LaCo$_3$O$_6$ [C2/m, no. 12], at 600 kelvin | r²SCAN+U | lattice thermal conductivity (k$_L$): 14 W/(m·K) | κ$_{lat}$ without phonon-isotope scattering: 14 W/(m·K) | lattice thermal conductivity of a polycrystal with 100 nm grains: 12 W/(m·K) | lattice component of thermal diffusivity: 4.4 mm²/s | volumetric heat capacity at constant volume: 3.25 MJ/(m³ K) | heat-capacity-weighted relative anharmonic linewidth (% of phonon frequency): 1.3